At the HSE06 ΔSCF on r2SCAN+rVV10 geometries level, a Zr atom (bonded to 4 N, and to O of the surface) of intact adsorbed Zr(NMe2)4 on amorphous HfO₂ with 6.7 OH groups/nm² (surface coverage 0.84 nm⁻²) (remark: not checked against measurements; one small patch, and a learned potential made the glass; at best metastable, as a reacted form is lower; a bond of the surface opens; less sure for a transition metal in a compound) shows a core-level Zr 3d5/2 binding-energy shift (relative to Zr bonded to 4 N in gaseous Zr(NMe2)4) of 0.01 eV.
At the r2SCAN+rVV10 level, an unsupported (111) nanosheet comprising 5 cationic layers of orthorhombic Pca21-Hf₀.₅Zr₀.₅O₂ (polar axis [001], Hf planes alternating with Zr planes, 1×2 cell, 1 × (O²⁻ adsorbed on the + face, O²⁻ removed from the − face) per 91 Å² cell) (remark: not checked against measurements) shows a cation Bader charge averaged over cation layer 1 (layer 1 at the positive polar face) of 2.63 e, a cation Bader charge averaged over cation layer 2 (layer 1 at the positive polar face) of 2.66 e, a cation Bader charge averaged over cation layer 3 (layer 1 at the positive polar face) of 2.67 e, a cation Bader charge averaged over cation layer 4 (layer 1 at the positive polar face) of 2.68 e and a cation Bader charge averaged over cation layer 5 (layer 1 at the positive polar face) of 2.64 e.
At the r2SCAN level, N-decorated O vacancy near the interface of amorphous SiO₂ on amorphous InGaZnO₄ (interface model 2) (a-SiO₂ side of interface 1, d = 5.7 Å) (remark: one site in one model; not checked against measurements) shows a defect passivation energy, N₂ molecule reference, mid-gap Fermi level of amorphous InGaZnO₄ (negative = energy released) of 0.14 eV and a passivation reaction energy at the midgap Fermi level of amorphous InGaZnO₄, NH₃ consumed and 3/2 H₂ formed (negative if exothermic) of 1.13 eV.
According to HSE06, interstitial hydrogen in θ-Al₂O₃ (charge 0, spin 1/2, about Cs symmetry, nucleus: Al with 4 O at 1.76 to 1.82 Å and 1 H at 1.98 Å, 1.98 Å from the atom with the most spin, mean of 2 alike) (remark: this charge is never the stable one; the isotropic part lacks core polarization) has a principal ²⁷Al hyperfine coupling of smallest magnitude of -5.41 MHz, an intermediate-magnitude principal value of the ²⁷Al hyperfine tensor of -5.52 MHz and a principal ²⁷Al hyperfine coupling of largest magnitude of 14.9 MHz.
According to BEEF-vdW on rev-vdW-DF2 geometries, an ordered monolayer of the carboxylic acid C9H18O2 (R-COOH → RCOO* + ½ H2, R = octyl) on bare Mo(110) surface (remark: this kind of calculation missed its lab check; at one density or more, a carboxylate has bent over, and binds through its carbon too) has a most stable coverage by energy per molecule (among 3.58, 4.09 and 4.77) of 3.58 molecules/nm².
At the r2SCAN+rVV10//rev-vdW-DF2 level, solid Hf(C8H13O3)4 (C8H13O3 has SMILES CC([O-])=CC(=O)OC(C)(C)C) (hypothetical molecular crystal, I41/a, primitive cell containing 2 f.u., structure prototype: the Zr analog) (remark: the same calculation in rev-vdW-DF2 missed its lab check on differences between like compounds; melting and decomposition are ignored; a very soft mode may overstate the entropy and pressure) shows a log₁₀(P_sat/Pa) at 25 °C of -13.6, a log₁₀(P_sat/Pa) at 200 °C of -0.6, a log₁₀(P_sat/Pa) at 250 °C of 1.5, a log₁₀(P_sat/Pa) at 300 °C of 3.2 and a T_sub at a vapor pressure of 1 Torr of 540 K.
According to r2SCAN+rVV10, polar orthorhombic (Pca21) Hf0.5Zr0.5O2 with Al on 12.5% of the cation sites and Ta on 12.5% of the cation sites (stress-free, one quasi-random Hf12Zr12Al4Ta4O64 cell) has a theoretical density of 8.032 g/cm³ and an effective frequency of the polar phonons of 295 1/cm.
At the harmonic transition-state theory on RPBE//rev-vdW-DF2 level, the splitting of surface-bound CH₃CH₂OH into surface-bound CH₂CH₂OH and H on the ruthenium (0001) surface already carrying 1.9 ethylcyclopentadienyl ligands per square nanometer (slab cell with a surface area of 1.59 nm²) (remark: the reactant is unbound in this method, so this means little) shows a log10(kf/s⁻¹) at 200 °C of -1.1, a log10(kf/s⁻¹) at 300 °C of 1.2 and a log10(kf/s⁻¹) at 400 °C of 2.8.
According to CCSD(T)//PBE0-D3(BJ), the gas-phase reaction RuCp2 + NH3 → RuCp(NH2) + CpH (remark: not checked against measurements; the saddle lies below the separated products; the barrier from the reactants' complex may be much higher) has a single-step enthalpy barrier at 298 K from separated reactants of 235.1 kJ/mol.
At the LAK on r2SCAN geometries level, 3C-SiC (F-43m) with Bi on 3.12% of the Si sites (1.5×10²¹ cm⁻³) (periodic array of neutral dopants, at the undoped r2SCAN lattice, no spin-orbit coupling) (remark: not checked against measurements) shows a Fermi level position above the CBM of 0.608 eV.
At the r2SCAN-D4//ωB97X-D3(BJ) level, the gas-phase ion-pair formation e⁻ + GeMe3Br → GeMe3⁺ + Br⁻ + e⁻ (remark: not checked against measurements) shows a reaction threshold energy from thermochemistry at 0 K of 6.89 eV.
At the rev-vdW-DF2 level, the reaction Ni(dmap)* → Ni* + dmap* on Al/Ni-terminated NiAl(110) (dmap: 1-dimethylamino-2-propoxide) shows a d(Ni–N) at the transition state for the bond being cleaved of 2.71 Å, a modulus of the imaginary harmonic frequency of the transition structure on a rigid slab of 76 1/cm, a transition-state net Bader charge of the adsorbate of -1.43 e and a ZPE correction to the forward barrier of -0.07 eV.
According to ωB97M(2)//PBE0-D3(BJ), gaseous OsO (remark: spin-orbit coupling is treated only roughly; a ground state's spin is unsure) has an energy of the broken-symmetry singlet relative to the quintet of -17.7 kJ/mol and an E(triplet) − E(quintet) of -9.9 kJ/mol.
According to RPBE//rev-vdW-DF2, AlHF₂ adsorbate on Al₃Ta(110), Al-terminated (remark: the same calculation in rev-vdW-DF2 missed its lab check on binding energies) has an adsorption free energy in the harmonic approximation at 200 °C and 10 Pa of -0.23 eV, an adsorption free energy in the harmonic approximation at 300 °C and 10 Pa of 0.03 eV and an adsorption free energy in the harmonic approximation at 400 °C and 10 Pa of 0.29 eV.
At the PBEsol on HSE06 geometries level, the aluminum–vacancy pair in diamond cubic Si (charge -1, spin 1, about D3d symmetry, nucleus: Si with 4 Si at 2.34 to 2.36 Å, 2.35 Å from the atom with the most spin, mean of 12 alike) (remark: the ground state is unsure; the isotropic part lacks core polarization) shows a Si-29 contact hyperfine constant of -3.08 MHz and an axial spin-dipolar term b of the ²⁹Si A-tensor (A∥ = a_iso + 2b) of -1.25 MHz.
According to r2SCAN+rVV10, Ca/Ti co-substituted wurtzite GaN with cation-site fractions of 16.7% Ca and 16.7% Ti ((0001) film, εxx = εyy = -2%, single SQS cell (Ga₃₂Ca₈Ti₈N₄₈)) (remark: the same calculation in HSE06 missed its lab check) has a theoretical electronic band gap (counting any defect levels) of 1.71 eV.
According to rev-vdW-DF2, HCOO/W(110) (slab cell with a surface area of 1.14 nm²) has a surface work function at 8.8 adsorbates/nm² of 5.30 eV and an average net Bader charge on each adsorbate at 8.8 nm^-2 of -0.62 e.
At the ωB97M-V/SMD//B3LYP-D4 level, the second intermediate in the aqueous cleavage of the Si-N bond of Si(NH2)F2-NHSiH3 (a cluster model of silicon nitride) by HF2⁻ (3 further explicit waters, etchant at 1 mol/L, associative path; at this point: adduct) shows a Si-N Wiberg bond order (bond to the leaving group) of 0.44, an IAO atomic charge at the Si centre of 1.95 e and a leaving-nitrogen IAO charge of -0.96 e.
According to ωB97M-V/SMD//B3LYP-D4, the aqueous cleavage of the Ge-O bond of Ge(OH)3-OSiH3 (a cluster model of SiGe's oxide) by H2SO4 (3 further explicit waters, etchant at 1 mol/L, its parts already together, associative path) (remark: this method missed its lab check) has an Eel(INT3, adduct) − Eel(separated reactants) of -49.7 kJ/mol, an electronic energy of TS4 (Ge–O bond cleavage) relative to the separated reactants of -24.8 kJ/mol and a ΔE_elec of the product complex vs. separated reactants of -34.2 kJ/mol.
According to transition-state theory on HSE06-D3(BJ)//r2SCAN+rVV10, the reaction N-H* + MoO2Cl2 → N-MoO2Cl* + HCl at a full inhibitor layer of pivalic acid (bound by tBuCOOH + NH2* → C5H9O2* + NH3; 3.4 per nm²), less one molecule per cell, on amorphous Si3N4 with 4.3 NH2 and 4.3 NH per nm² (1.16 nm² cell, gas at 10 Pa) (remark: not checked against measurements; its edge-sharing tetrahedra may be unusually reactive; one patch of a glass that a learned potential made; the slab has a lower form; with estimated vibrations) has a log10 of the net rate per site in s⁻¹ at 250 °C, for this reaction in the absence of competing ones of -4.2, a log10 of the net rate per site in s⁻¹ at 400 °C, for this reaction in the absence of competing ones of -3.7 and a log10 of the net rate per site in s⁻¹ at 550 °C, for this reaction in the absence of competing ones of -3.3.
At the one-shot HSE06 on r2SCAN+rVV10 orbitals and geometries level, a free-standing (111) slab of monoclinic (P21/c) ZrO₂ with 5 cation layers (p(2×1) cell, clean slab) (remark: not checked against measurements; the k-mesh can miss a band edge) shows a χ (bulk CBM, two-surface average) of 2.62 eV.
At the r2SCAN+rVV10 level, the reaction In(SCH3)2* + CH3SH(g) → In(SCH3)3* + H* (on O) at a top In atom (originally bonded to 5 O) on clean In₂O₃(111) surface of the bixbyite phase (1.78 nm² slab cell) (remark: not checked against measurements; a state may be metastable) shows a reaction energy of ligand uptake of -1.20 eV.
According to PBEsol, a missing aluminum atom in AlOs (space group Pm3̄m) (remark: the same calculation in r2SCAN missed its lab check on diffusion in compounds; its lowest form is Os vacancy plus Os on Al's site) has a migration energy barrier of 3.12 eV, a Q (formation plus migration), stoichiometric crystal at 300 °C of 5.28 eV and an Esp − E_unrec, saddle point minus unreconstructed defect of 1.82 eV.
At the B2GP-PLYP-D3(BJ)//ωB97X-D3(BJ) level, the gas-phase reaction e + TaH₂F₃ → TaHF₃ + H⁺ + 2e (remark: not checked against measurements) shows a reaction threshold energy from thermochemistry at 0 K of 16.35 eV.
According to rev-vdW-DF2, the surface reaction CH₃NC(CH₃)N_ads → CH₃C(N)NCH₂_ads + H_ads on single-crystal Cu(111) (remark: not checked against measurements) has a ΔE of reaction with adsorbates at infinite separation of 0.78 eV.
According to r2SCAN, N on O's site next to N on O's site in InGaZnO4 (space group P2/m) (Ga and Zn ordered in rows, charge +3, C1 symmetry, atom: one of the defect's two N, with 1 N and 1 In as neighbours) (remark: further local modes may be missing) has a maximum eigenvalue of the atom's 3×3 on-site Hessian block (all other atoms frozen) of 94.6 eV/Å², a middle eigenvalue of the on-site force-constant matrix with all other atoms held fixed of 6.93 eV/Å² and a self-force constant along the softest principal axis with the rest of the lattice frozen of 3.28 eV/Å².
At the B2GP-PLYP-D3(BJ)//ωB97X-D3(BJ) level, the gas-phase dissociative ionization e⁻ + GaH2Br → GaH2 + Br⁺ + 2 e⁻ (remark: not checked against measurements) shows a reaction threshold energy from thermochemistry at 0 K of 15.65 eV.
According to transition-state theory on r2SCAN+rVV10, the reaction Ru(EtCp)(dmpd) → C14H19Ru* + H* (by C-H scission, with the H going to the surface's N; Ru(EtCp)(dmpd) = (2,4-dimethylpentadienyl)(ethylcyclopentadienyl)ruthenium) on bare TiN(100) (1.16 nm² cell, gas at 10 Pa) (remark: this method missed its lab check on sticking probabilities; with estimated vibrations) has a log10 of the prefactor of the reaction from the adsorbed state in s⁻¹ at 250 °C of 12.5 and a lg(k/s⁻¹) for the reaction starting from the adsorbed state, 250 °C of 2.8.
At the PBE0-D3(BJ)//ωB97X-D3(BJ) level, gaseous TiMe (name: methyltitanium) (remark: not checked against measurements) shows a vertical ionization energy of 6.48 eV, an adiabatic IP of 6.44 eV, an EA_v of 0.56 eV, an AEA of 0.59 eV and a vertical detachment energy (VDE) of the anion of 0.60 eV.
According to r2SCAN+rVV10, a vdW heterobilayer (top layer SnS₂, bottom layer GaSe, parallel orientation, AbbA CaB stacking) (stacking notation starts at the bottom, capitals mark anions, common in-plane lattice imposed on the layers) (remark: not checked against measurements) has a stacking energy relative to AbbA BcA of 5.45 meV per unit cell, a perpendicular distance between facing atomic planes of neighbouring layers of 3.193 Å, an electrostatic potential step Δφ across the slab (vacuum above minus below) of -29.4 mV, an interlayer shear phonon frequency with the layers treated as rigid of 15.2 1/cm, an interlayer breathing frequency ωLB in the rigid-layer model of 27.9 1/cm and an electron transfer between the layers (positive when the upper layer gains electrons) of 1.07 ×10¹² cm⁻².
According to PBE0-D3(BJ)/SMD//B3LYP-D4, the oxidation of the Si–Si bond in the silicon cluster model SiH(SiH₃)₂–SiH₃ by aqueous peracetic acid (one-step oxidation, [etchant] = 1 M, 3 extra explicit H2O) (remark: this method missed its lab check; the change with temperature is unreliable) has a log10(k_Eyring/s⁻¹) per bond at 80 °C with 1 mol/L etchant of -2.7.
At the rev-vdW-DF2 level, the band of the O-H stretch of OH bonded to Si (2 modes per cell) at the reacting site before the step O-H* + Si(nPr)Cl3 → O-Si(nPr)Cl2* + HCl on α-cristobalite SiO₂(101) slab bearing 4.9 single silanols (≡Si-OH) per square nanometer of surface (1.6 nm² per periodic cell) (remark: not checked against measurements) shows a per-cell infrared absorption intensity for light polarized normal to the surface of 6.0 km/mol.